{"formula": "Mo2C", "sg": "Pbcn", "case": "B migration by the interstitial mechanism", "xc": "DFT (r2SCAN)", "remark": "not checked against measurements", "Em along [001] (no ZPE) [eV]": 2.20, "zero-point-corrected activation energy for migration in the [001] direction [eV]": 2.16}
{"formula": "vanadium disilicide", "sg": "P6222", "case": "He diffusing interstitially", "xc": "DFT (r2SCAN)", "remark": "not checked against measurements; reaching this path from the most stable site may cost more", "Em along [001] (no ZPE) [eV]": 0.11, "zero-point-corrected activation energy for migration in the [001] direction [eV]": 0.09}
{"formula": "TaN", "sg": "P-6m2", "case": "Ar migration by the interstitial mechanism, at rest Ar takes a site of N and pushes that atom out", "xc": "r2SCAN+rVV10 on rescaled r2SCAN geometries", "remark": "not checked against measurements; the small cell strains the interstitial, raising its energy; a lower, broken-up form of the interstitial isn't counted; the small cell strains the saddle, raising its energy; a lower path may have been missed; reaching this path from the most stable site may cost more", "Em along [001] (no ZPE) [eV]": 2.68, "Em along [001] (incl. r2SCAN ZPE) [eV]": 2.67}